First-principles data

SnGe4Se3Te2 in I4mm was studied in MACE-MPA-0 (machine-learned potential), where its frequency of the lowest Γ-point optical mode (negative values denote imaginary frequencies) equals -79.42 cm^-1.